Relaxed structures from a DFT study of Al(Me-amd)Cl2 adsorbed on Al/Ru-terminated RuAl(110)

They can include metastable forms and reference structures, such as a clean host or a free molecule. Learned potentials proposed many of the starting structures, and made any amorphous part.

A slab (Al33C4Cl2H9N2Ru32), relaxed in rev-vdW-DF2 with the first 32 atoms held:
82
Lattice="10.3674 0 0 -3.4558 9.7744 0 0 0 25" pbc="T T F"
Ru 0.864 1.222 6
Al 3.456 1.222 6
Ru 6.048 1.222 6
Al 8.639 1.222 6
Al 0 3.665 6
Ru 2.592 3.665 6
Al 5.184 3.665 6
Ru 7.776 3.665 6
Ru -0.864 6.109 6
Al 1.728 6.109 6
Ru 4.32 6.109 6
Al 6.912 6.109 6
Al -1.728 8.553 6
Ru 0.864 8.553 6
Al 3.456 8.553 6
Ru 6.048 8.553 6
Al 0 0 8.116
Ru 2.592 0 8.116
Al 5.184 0 8.116
Ru 7.776 0 8.116
Ru -0.864 2.444 8.116
Al 1.728 2.444 8.116
Ru 4.32 2.444 8.116
Al 6.912 2.444 8.116
Al -1.728 4.887 8.116
Ru 0.864 4.887 8.116
Al 3.456 4.887 8.116
Ru 6.048 4.887 8.116
Ru -2.592 7.331 8.116
Al 0 7.331 8.116
Ru 2.592 7.331 8.116
Al 5.184 7.331 8.116
Ru 0.872 1.215 10.208
Al 3.439 1.201 10.236
Ru 6.028 1.219 10.246
Al 8.644 1.23 10.16
Al 0.002 3.655 10.216
Ru 2.594 3.657 10.211
Al 5.187 3.68 10.199
Ru 7.778 3.669 10.197
Ru -0.871 6.099 10.2
Al 1.728 6.114 10.223
Ru 4.313 6.127 10.209
Al 6.906 6.1 10.198
Ru 6.062 8.542 10.206
Al -1.707 8.564 10.231
Ru 0.888 8.563 10.243
Al 3.451 8.552 10.265
Ru 7.828 0.064 12.316
Ru 9.456 2.372 12.287
Ru 4.261 2.519 12.274
Al 6.879 2.485 12.288
Al -1.707 4.838 12.344
Ru 0.857 4.853 12.282
Al 3.466 4.903 12.31
Ru 6.057 4.917 12.295
Al -0.012 7.311 12.273
Ru 7.763 7.269 12.279
Al 5.165 7.37 12.321
Al -3.414 9.738 12.299
Al 1.682 2.41 12.361
Ru 2.563 7.276 12.423
Ru -0.873 9.759 12.432
Al 5.161 0.061 12.466
Al 3.342 8.898 14.42
N -0.552 9.294 14.518
N 5.139 0.227 14.576
H -2.148 7.918 14.592
H 4.703 2.33 14.678
H 6.441 1.891 14.864
Cl 2.347 6.898 14.897
C 5.414 1.59 15.112
C -1.73 8.744 15.205
C 0.533 9.484 15.215
H -2.508 9.519 15.278
Cl 4.62 9.275 16.125
H 5.316 1.624 16.209
H -1.513 8.351 16.206
C 0.637 9.211 16.697
H 0.41 8.157 16.91
H 1.657 9.405 17.047
H 3.39 0.056 17.275

A slab (Al33C4Cl2H9N2Ru32), relaxed in rev-vdW-DF2 with the first 32 atoms held:
82
Lattice="10.3674 0 0 -3.4558 9.7744 0 0 0 25" pbc="T T F"
Ru 0.864 1.222 6
Al 3.456 1.222 6
Ru 6.048 1.222 6
Al 8.639 1.222 6
Al 0 3.665 6
Ru 2.592 3.665 6
Al 5.184 3.665 6
Ru 7.776 3.665 6
Ru -0.864 6.109 6
Al 1.728 6.109 6
Ru 4.32 6.109 6
Al 6.912 6.109 6
Al -1.728 8.553 6
Ru 0.864 8.553 6
Al 3.456 8.553 6
Ru 6.048 8.553 6
Al 0 0 8.116
Ru 2.592 0 8.116
Al 5.184 0 8.116
Ru 7.776 0 8.116
Ru -0.864 2.444 8.116
Al 1.728 2.444 8.116
Ru 4.32 2.444 8.116
Al 6.912 2.444 8.116
Al -1.728 4.887 8.116
Ru 0.864 4.887 8.116
Al 3.456 4.887 8.116
Ru 6.048 4.887 8.116
Ru -2.592 7.331 8.116
Al 0 7.331 8.116
Ru 2.592 7.331 8.116
Al 5.184 7.331 8.116
Ru 0.855 1.2 10.232
Al 3.455 1.226 10.225
Ru 6.048 1.21 10.209
Al -0.013 3.643 10.22
Ru 2.593 3.682 10.189
Al 5.184 3.666 10.205
Ru 7.787 3.665 10.203
Ru -0.86 6.104 10.203
Al 1.73 6.119 10.216
Ru 4.314 6.108 10.204
Al 6.907 6.106 10.213
Al -1.725 8.547 10.2
Ru 0.864 8.558 10.203
Al 3.462 8.568 10.221
Ru 6.049 8.57 10.234
Al 8.634 1.224 10.301
Al 6.897 2.461 12.235
Al 5.117 0.026 12.327
Al 1.764 2.44 12.253
Ru 4.31 2.487 12.305
Ru 0.866 4.868 12.277
Al 3.429 4.91 12.344
Ru 6.004 4.887 12.302
Al 8.613 4.886 12.317
Ru -2.52 7.305 12.279
Al 0.062 7.3 12.316
Ru 2.617 7.348 12.289
Al 5.229 7.321 12.293
Ru -0.874 9.725 12.298
Al 10.297 0.021 12.397
Ru -0.848 2.504 12.461
Ru 4.218 9.742 12.458
N 0.606 0.024 14.286
H 7.473 7.679 14.284
Al 8.234 1.594 14.422
N -0.199 2.173 14.649
C -2.512 8.52 14.928
C 0.579 1.115 15.046
Cl 4.448 9.234 15.012
H 0.981 3.882 15.122
H -0.782 4.144 15.091
H -1.434 8.38 15.082
C 0.003 3.444 15.387
Cl 7.148 2.724 15.901
H 7.313 8.396 15.88
C 1.358 1.2 16.326
H 2.004 2.091 16.313
H 1.997 0.323 16.462
H -0.062 3.301 16.476
H 0.689 1.293 17.196

A slab (Al33C4Cl2H9N2Ru32), relaxed in rev-vdW-DF2 with the first 32 atoms held:
82
Lattice="10.3674 0 0 -3.4558 9.7744 0 0 0 25" pbc="T T F"
Ru 0.864 1.222 6
Al 3.456 1.222 6
Ru 6.048 1.222 6
Al 8.639 1.222 6
Al 0 3.665 6
Ru 2.592 3.665 6
Al 5.184 3.665 6
Ru 7.776 3.665 6
Ru -0.864 6.109 6
Al 1.728 6.109 6
Ru 4.32 6.109 6
Al 6.912 6.109 6
Al -1.728 8.553 6
Ru 0.864 8.553 6
Al 3.456 8.553 6
Ru 6.048 8.553 6
Al 0 0 8.116
Ru 2.592 0 8.116
Al 5.184 0 8.116
Ru 7.776 0 8.116
Ru -0.864 2.444 8.116
Al 1.728 2.444 8.116
Ru 4.32 2.444 8.116
Al 6.912 2.444 8.116
Al -1.728 4.887 8.116
Ru 0.864 4.887 8.116
Al 3.456 4.887 8.116
Ru 6.048 4.887 8.116
Ru -2.592 7.331 8.116
Al 0 7.331 8.116
Ru 2.592 7.331 8.116
Al 5.184 7.331 8.116
Ru 0.855 1.23 10.208
Al 3.45 1.213 10.16
Ru 6.066 1.225 10.245
Al 8.655 1.241 10.239
Al -0.021 3.655 10.23
Ru 2.578 3.676 10.206
Ru 7.753 3.656 10.243
Ru -0.858 6.12 10.2
Al 1.733 6.118 10.198
Ru 4.325 6.092 10.209
Al 6.91 6.104 10.223
Ru 0.862 8.549 10.197
Al 3.453 8.539 10.2
Al -1.73 8.565 10.215
Ru 6.045 8.561 10.212
Al 5.189 3.667 10.264
Ru 2.638 0.071 12.288
Ru 4.269 2.38 12.315
Al 1.688 2.479 12.299
Al 3.473 4.848 12.322
Al -1.718 4.909 12.273
Ru 0.876 4.949 12.279
Ru 2.582 7.301 12.293
Al 5.173 7.315 12.31
Ru -2.586 7.367 12.282
Al -0.022 7.38 12.344
Al 1.758 9.733 12.287
Ru 4.377 9.697 12.278
Al 0.043 0.035 12.36
Ru -0.852 2.463 12.429
Ru 6.074 4.941 12.425
Al 6.937 2.385 12.462
Al 5.298 3.303 14.424
N 9.194 2.932 14.514
H 7.416 0.108 14.626
N 6.964 2.212 14.571
H 0.436 4.293 14.574
H 5.678 0.532 14.862
Cl 6.282 5.306 14.901
C 6.709 0.838 15.088
C 8.112 2.732 15.212
C 0.002 3.487 15.202
H 0.772 2.707 15.306
Cl 4.028 2.909 16.132
H 6.838 0.783 16.181
H -0.226 3.909 16.189
C 8.01 2.995 16.695
H 8.213 4.054 16.912
H 6.997 2.775 17.051
H 8.731 2.391 17.267

A slab (Al33C4Cl2H9N2Ru32), relaxed in rev-vdW-DF2 with the first 32 atoms held:
82
Lattice="10.3674 0 0 -3.4558 9.7744 0 0 0 25" pbc="T T F"
Ru 0.864 1.222 6
Al 3.456 1.222 6
Ru 6.048 1.222 6
Al 8.639 1.222 6
Al 0 3.665 6
Ru 2.592 3.665 6
Al 5.184 3.665 6
Ru 7.776 3.665 6
Ru -0.864 6.109 6
Al 1.728 6.109 6
Ru 4.32 6.109 6
Al 6.912 6.109 6
Al -1.728 8.553 6
Ru 0.864 8.553 6
Al 3.456 8.553 6
Ru 6.048 8.553 6
Al 0 0 8.116
Ru 2.592 0 8.116
Al 5.184 0 8.116
Ru 7.776 0 8.116
Ru -0.864 2.444 8.116
Al 1.728 2.444 8.116
Ru 4.32 2.444 8.116
Al 6.912 2.444 8.116
Al -1.728 4.887 8.116
Ru 0.864 4.887 8.116
Al 3.456 4.887 8.116
Ru 6.048 4.887 8.116
Ru -2.592 7.331 8.116
Al 0 7.331 8.116
Ru 2.592 7.331 8.116
Al 5.184 7.331 8.116
Ru 0.866 1.22 10.203
Al 3.451 1.218 10.22
Ru 6.037 1.232 10.21
Al 8.639 1.227 10.216
Al -0.002 3.665 10.192
Ru 2.604 3.669 10.222
Al 5.197 3.679 10.22
Ru 7.767 3.676 10.223
Ru -0.879 6.117 10.213
Al 1.718 6.103 10.207
Ru 4.311 6.102 10.238
Al -1.736 8.542 10.217
Ru 6.06 8.544 10.204
Ru 0.859 8.556 10.194
Al 3.462 8.564 10.182
Al 6.905 6.099 10.297
Al 5.149 0.006 12.338
Al 10.311 0.042 12.312
Al 1.771 2.426 12.316
Ru 4.382 2.422 12.285
Al 6.984 2.408 12.329
Ru -0.82 2.479 12.304
Ru 0.845 4.848 12.287
Al 8.591 4.909 12.315
Al 0.051 7.295 12.305
Al 5.229 7.329 12.288
Ru 2.598 7.383 12.262
Ru -0.889 9.748 12.277
Ru 4.291 9.739 12.288
Al 3.407 4.932 12.401
Ru -2.533 7.41 12.445
Ru 5.994 4.796 12.482
H 3.821 2.698 14.142
N 4.548 4.757 14.245
Al 6.883 6.101 14.475
C 4.354 3.423 14.839
Cl -2.161 7.922 14.899
C 4.293 5.804 15.115
H 5.317 3.008 15.162
N 5.176 6.776 15.152
H 3.972 8.481 15.52
H 2.49 6.797 15.617
H 3.671 3.444 15.704
H 2.347 5.032 15.666
H 5.73 8.713 15.705
C 3.017 5.867 15.897
C 4.903 8.014 15.879
Cl 7.56 4.699 15.993
H 3.205 5.911 16.981
H 4.82 7.829 16.962

A slab (Al33C4Cl2H9N2Ru32), relaxed in rev-vdW-DF2 with the first 32 atoms held:
82
Lattice="10.3674 0 0 -3.4558 9.7744 0 0 0 25" pbc="T T F"
Ru 0.864 1.222 6
Al 3.456 1.222 6
Ru 6.048 1.222 6
Al 8.639 1.222 6
Al 0 3.665 6
Ru 2.592 3.665 6
Al 5.184 3.665 6
Ru 7.776 3.665 6
Ru -0.864 6.109 6
Al 1.728 6.109 6
Ru 4.32 6.109 6
Al 6.912 6.109 6
Al -1.728 8.553 6
Ru 0.864 8.553 6
Al 3.456 8.553 6
Ru 6.048 8.553 6
Al 0 0 8.116
Ru 2.592 0 8.116
Al 5.184 0 8.116
Ru 7.776 0 8.116
Ru -0.864 2.444 8.116
Al 1.728 2.444 8.116
Ru 4.32 2.444 8.116
Al 6.912 2.444 8.116
Al -1.728 4.887 8.116
Ru 0.864 4.887 8.116
Al 3.456 4.887 8.116
Ru 6.048 4.887 8.116
Ru -2.592 7.331 8.116
Al 0 7.331 8.116
Ru 2.592 7.331 8.116
Al 5.184 7.331 8.116
Ru 0.85 1.232 10.199
Al 3.453 1.213 10.214
Ru 6.042 1.214 10.207
Ru 2.596 3.671 10.204
Al 5.192 3.681 10.2
Ru 7.805 3.66 10.202
Ru -0.866 6.104 10.208
Al 1.704 6.074 10.235
Ru 4.298 6.125 10.22
Al 6.899 6.098 10.218
Ru 0.885 8.537 10.208
Al -1.72 8.556 10.194
Al 3.477 8.59 10.231
Ru 6.044 8.551 10.204
Al 8.626 1.214 10.295
Al 0.01 3.677 10.263
Al 6.919 2.463 12.218
Al 5.152 0.017 12.335
Al 10.327 0.019 12.263
Al 1.786 2.414 12.273
Ru 4.333 2.47 12.283
Al 3.404 4.894 12.346
Ru 5.997 4.895 12.313
Al 8.591 4.909 12.311
Al 0.019 7.289 12.309
Ru 2.601 7.346 12.261
Al 5.206 7.338 12.335
Ru -2.578 7.362 12.278
Ru -0.872 9.726 12.29
Ru -0.805 2.495 12.458
Ru 0.824 4.823 12.484
Ru 4.263 9.763 12.502
Al 8.247 1.81 14.466
N 0.513 4.659 14.61
N -0.285 2.424 14.676
H 1.506 6.502 14.765
H 0.31 0.383 14.872
H 1.663 1.544 14.923
Cl 4.495 9.482 15.109
C 0.616 1.373 15.237
C 0.041 3.657 15.295
C 0.856 5.87 15.38
H -0.057 6.441 15.62
Cl 6.953 3.057 15.67
H 0.573 1.35 16.338
H 1.384 5.626 16.314
C -0.168 3.74 16.787
H -0.755 4.636 17.035
H -0.72 2.868 17.152
H 0.787 3.81 17.332
